Y2HfZrZn12 [P-6m2, No. 187]; DFT-r2SCAN; formation energy -0.3 eV/atom
Mg6Ni8ZnCd [Cmmm, No. 65]; DFT-r2SCAN; formation energy -0.1 eV/atom
BaP3 [P2_1/c, No. 14]; rMS-RPBEl (remark: doubtful: it includes the strain energy of another functional's geometry); formation energy -0.7 eV/atom
Rb3NaAu2Sb2 [Pm]; DFT-PBEsol; formation energy -0.4 eV/atom
Nb2Cr2CN2 [Imm2]; r2SCAN+rVV10 (remark: doubtful: it includes the strain energy of another functional's geometry); formation energy -0.7 eV/atom
La2NiZnO6 [R-3, No. 148]; rSCAN (remark: doubtful: it includes the strain energy of another functional's geometry); formation energy -2.6 eV/atom
InScCl6 [C2, No. 5]; PET-OMat-S+D3(BJ) (machine-learned potential); formation energy -1.9 eV/atom
Rb2CuAuCl2Br4 [I4/mmm]; DFT-PBEsol; formation energy -1.1 eV/atom
Y2Ga4ScAlN8 [Amm2, No. 38]; WC (remark: doubtful: it includes the strain energy of another functional's geometry); formation energy -1.1 eV/atom
Co2Ni3 [Immm, No. 71]; PET-OMat-S (machine-learned potential); formation energy 0.0 eV/atom
Ga3AlSe3S [P3m1]; PET-MAD-S 1.6+D3(BJ) (machine-learned potential); formation energy -0.8 eV/atom
Rb3TlNa2Li2Te4 [Fmm2, No. 42]; PBEsol+D3(BJ) (remark: doubtful: it includes the strain energy of another functional's geometry); formation energy -1.0 eV/atom
Sn4H8N2S2 [C2/c, No. 15]; DFT (LDA) (remark: doubtful: it includes the strain energy of another functional's geometry); formation energy 0.1 eV/atom
MgCdZnHgTe4 [Pmm2]; PET-OMAD-S (machine-learned potential); formation energy -0.4 eV/atom
YLuSb [P4/nmm, No. 129]; DFT-HSE06 (remark: doubtful: it includes the strain energy of another functional's geometry); formation energy -1.0 eV/atom
RhAuCd2In2 [P4/mmm, No. 123]; DFT-r2SCAN; formation energy -0.2 eV/atom
WBO4 [I-4, No. 82]; DFT-r2SCAN; formation energy -2.0 eV/atom
ZrSeTe [I2_12_12_1, No. 24]; vdW-DF3-opt1 (remark: doubtful: it relaxed to a cell whose proportions differ from the given one's by over 8%); formation energy -0.8 eV/atom
Ca2FeO3Br [P4/nmm]; optB86b-vdW (remark: not the ground state; doubtful: it includes the strain energy of another functional's geometry); formation energy -2.4 eV/atom
In2HfC [P6_3/mmc, No. 194]; DFT-PBEsol; formation energy 0.7 eV/atom
TcAuF6 [R-3]; DFT (LDA) (remark: doubtful: it includes the strain energy of another functional's geometry); formation energy -1.7 eV/atom
Pb6CdSnTe8 [P2/m]; DFT-r2SCAN; formation energy -0.5 eV/atom
NiSn4 [P3_121, No. 152]; BEEF-vdW (remark: doubtful: it includes the strain energy of another functional's geometry); formation energy 0.0 eV/atom
Sc2NbSb [Ama2]; DFT-r2SCAN; formation energy -0.4 eV/atom
LiAgHgSiTe4 [Pc, No. 7]; SevenNet-l3i5 (machine-learned potential); formation energy -0.3 eV/atom
Co2Mo2Si3Ge [P4mm]; BEEF-vdW; formation energy -0.1 eV/atom
Nb2NiAs [P21/m]; PET-OMat-S (machine-learned potential); formation energy -0.4 eV/atom
WGeO4 [Pnna, No. 52]; DFT-PBEsol; formation energy -1.9 eV/atom
CrRu2MgZn [Pmmn, No. 59]; DFT-r2SCAN (remark: doubtful: it includes the strain energy of another functional's geometry); formation energy 0.0 eV/atom
MgIr2CoC [P4/mmm, No. 123]; MS-B86bl; formation energy 0.0 eV/atom
NiAgAl2 [Imm2, No. 44]; r2SCAN+rVV10 (remark: doubtful: it includes the strain energy of another functional's geometry); formation energy -0.2 eV/atom
In5N2As3 [Imm2, No. 44]; MS0 (remark: doubtful: it includes the strain energy of another functional's geometry); formation energy 0.0 eV/atom